Calculated properties

PW91 gives RhAl5 (space group Amm2) a density of states within about 0.2 eV of the Fermi level of 0.395 states/eV per atom.